Within EAM (force field), Ni₅PtAl₂ [I4/mmm, no. 139] is found to have an atomic volume of 12.4 Å³/atom.
A neutral V(N) center (next to 1 Al, 4 Sc and 1 Y) in Y₃Sc₄AlN₈ [P2, no. 3] (pure-element reservoirs, 32-atom supercell) was studied in r²SCAN (remark: doubtful), where its formation energy E_f equals 3.64 eV.
Within vdW-DF-C09, a neutral V(Rh) center (site 2 of 3) in Ca₂Rh₄InSb₃ [P4̄m2, no. 115] (30-atom simulation cell) is found to have a density of states N(E) averaged over approximately EF ± 0.4 eV of 0.595 states/eV per atom.
Within SevenNet-0 (machine-learned potential), an Ag(Ir) center (14-fold site) in RuIr₂NiAl₄ [P4mm, no. 99] (site fraction 1/8) is found to have an energy of substitution of 1.55 eV.
Within PBEsol, a B(C) center in KC₂N₂I [C2/m, no. 12] (site fraction 1/8) (remark: doubtful: the cell isn't fully relaxed) is found to have a net magnetic moment of the simulation cell (spin only) of 1 μB and a largest on-site spin moment of 0.150 μB.
ordered Hf₂Zr₁.₅Ti₁.₅Cu [R3̄m, no. 166] was studied in PBEsol, where its density of states N(E) averaged over approximately EF ± 0.4 eV equals 1.342 states/eV per atom.
A neutral V(Au) center (next to 2 Au, 8 Pd and 2 Sc) in Sc₂Pd₅Au₅ [C2/m, no. 12] (36-atom simulation cell) was studied in r²SCAN, where its average outward displacement of the defect's nearest neighbors equals -0.063 Å and its largest displacement of a host atom equals 0.261 Å.
The (11-20) surface of Ta3Se4 [P63/m] (10.0 Å film) was studied in PBEsol, where its surface energy equals 1.53 J m⁻².
Within r²SCAN, a neutral V(O) center (next to 1 Al, 1 Ga and 2 Ni) in NiGaAlO₄ [Imma, no. 74] (28-atom simulation cell) (remark: not the ground state) is found to have a net magnetic moment of the simulation cell (spin only) of 8 μB and a largest on-site spin moment of 1.658 μB.
Within HSE06+D3(BJ), MoReS₄ [Pm, no. 6] is found to have a computed E_LUMO − E_HOMO of 0.699 eV.
Within HSE06, ordered Hg₀.₅Zn₀.₅S [Pmc2₁, no. 26] is found to have a computed largest energy gap near the Fermi level of 1.628 eV and a computed E_LUMO − E_HOMO of 1.628 eV.
Within PBEsol, Ga₂TeSe₄ [I4/m, no. 87] is found to have a conduction-band effective mass of 0.20 mₑ.
Within r²SCAN, NdSF [P4/nmm] (remark: doubtful: the cell isn't fully relaxed) is found to have a largest on-site spin moment of 2.976 μB.
TaNb₅Co₇ [R3m, no. 160] was studied in PET-OMat-S (machine-learned potential), where its bulk modulus equals 195 GPa.
ordered In₀.₂Al₀.₈P(100) [I4̄, no. 82] (13.1-Å-thick slab) was studied in rMS-RPBEl, where its CBM depth below vacuum equals 4.12 eV.
Within rVV10, FeTa2S6 [Cm] is found to have a bulk modulus of 52 GPa.
SrCuMnTe₃(001) [P2₁/m, no. 11] (9.0-Å-thick slab) was studied in r2SCAN+rVV10, where its magnetization M equals 0.69 Bohr magnetons per atom.
ordered Hf₀.₅Ti₀.₅Ge₂(110) [C2/m, no. 12] (11.8-Å-thick slab) was studied in LDA, where its workfunction equals 4.54 eV.
ordered CdS₀.₄Se₀.₄Te₀.₂ [Cm, no. 8] was studied in r²SCAN, where its a-axis length equals 22.51 Å, its unit-cell parameter b equals 4.324 Å and its lattice parameter c equals 6.085 Å.
A Mn(Fe) center in BaFe₂Al₉ [P6/mmm, no. 191] (Mn doping level: 16.7%) was studied in HSE12s, where its density of states N(E) averaged over approximately EF ± 0.4 eV equals 0.303 states/eV per atom, its DOS spin polarization near EF equals -33.25 %, its net magnetic moment of the simulation cell (spin only) equals 8.974 μB and its largest on-site spin moment equals 3.413 μB.
Within TM, Rb₂Cu₂HfTe₄ [C2/m, no. 12] is found to have a density of states N(E) averaged over approximately EF ± 0.2 eV of 0.112 states/eV per atom.
Within SevenNet-0 (machine-learned potential), a neutral S-on-Se antisite in Ag2TeS2Se [Cc] (48-atom cell, from the pure elements) is found to have a formation energy E_f of 0.09 eV.
Within LDA, SnPt₂S₄Se₂ [P3m1, no. 156] is found to have a computed largest energy gap near the Fermi level of 0.455 eV and a computed E_LUMO − E_HOMO of 0.455 eV.
Within PET-OMAD-S (machine-learned potential), the (11-20) surface of NaCuBrI [P3m1] (4.3 Å film) is found to have a surface energy of 0.13 J m⁻².